Simulation summary

Task: estimate the r2SCAN+rVV10 result for ReF7 in P-1, triclinic.
Answer: net moment 0.00 μB/atom

Q: What does r2SCAN+U give for LaFeO2 in R-3m?
A: The density is 5.19 g/cm³.

Task: estimate the r²SCAN result for Cs2SnIrO6 in P-3m1, trigonal.
Answer: density 5.67 g/cm³, cohesive energy 4.18 eV/atom and states at Fermi level 0.421 per eV per atom

Task: estimate the r²SCAN result for MgRh3B in Pm-3m, cubic.
Answer: volume 13.5 Å³/atom

Task: estimate the r²SCAN result for Na2MgF4 in Fd-3m, cubic.
Answer: density 2.70 g/cm³, energy above competing phases 85 meV/atom and cohesive energy 4.32 eV/atom

Task: estimate the r²SCAN result for RbNa(N3)2 in C2/m.
Answer: volume 18.1 Å³/atom

Q: What does r2SCAN+rVV10 give for Td-WTe2?
A: The net moment is 0.00 μB/atom.

Q: What does r²SCAN give for SrLaCuFeO5 in Pmmm, orthorhombic?
A: The density is 6.18 g/cm³, the energy above competing phases is 29 meV/atom and the cohesive energy is 5.55 eV/atom.